[r²SCAN] AlGa2InO6 (R-3), +0.75% isotropic strain within the (0001) plane: static dielectric constant = 13.5